Simulation summary

Formula; Symmetry; Theory; Result
trigonal PtTiMg; P-3m1; DFT (r2SCAN); "electric field gradient (EFG) Vzz at titanium nuclei 2.18 ×10²¹ V/m²; Ti-site field-gradient asymmetry parameter 0.00; magnitude of the Ti quadrupole coupling constant 13.0 MHz; highest pure quadrupole resonance frequency of titanium 2.79 MHz"
Na3PaHf2Te6; P-1; r2SCAN+rVV10; "barycentre of the filled part of the Te 5s band referenced to the Fermi energy -11.92 eV; Te 5p electron count per atom (filled states) 4.6; barycentre of the filled part of the Te 5p band referenced to the Fermi energy -3.56 eV"
cristobalite-like germanium diselenide; I-42d; r2SCAN + spin-orbit coupling; "VB spin splitting 25 meV; linear-in-k valence-band spin-splitting parameter 0.36 eV Å; spin splitting ΔCB 0.00 meV"
triclinic nickel ultraphosphate (NiP4O11); P-1; r2SCAN+U shifted to the HSE06 gap; "photon energy at which the direct absorption coefficient reaches 1 μm⁻¹ 6.31 eV; computed absorption onset relative to the band gap 0.44 eV; photon energy at which the direct absorption coefficient reaches 10 μm⁻¹ 8.71 eV; coefficient of direct absorption for 589 nm light 0.00 per μm; ideal solar cell efficiency η (thickness L = 0.5 μm, direct absorption) 0.0 %"
triclinic C18H24N2O4Pd; P-1; hybrid DFT (HSE06); "computed lowest direct bandgap 4.25 eV; computed Eg (with SOC) 4.16 eV"
Ba3Pd2Zn2; Immm; DFT (r2SCAN); computed energy band gap 0.0 eV
orthorhombic IrCo2W; Ama2; DFT (r2SCAN); "nearest-neighbour bond length d(W–Co) 2.54 Å; nearest-neighbour bond length d(Co–Ir) 2.56 Å; nearest-neighbour bond length d(W–Ir) 2.56 Å"
monoclinic ZrPdSr2O6; P21/c; DFT (r2SCAN); "stiffness coefficient c44 72.8 GPa; stiffness coefficient c55 73.8 GPa; stiffness coefficient c66 99.1 GPa; stiffness coefficient c15 -5.5 GPa; stiffness coefficient c25 -3.5 GPa; stiffness coefficient c35 8.7 GPa"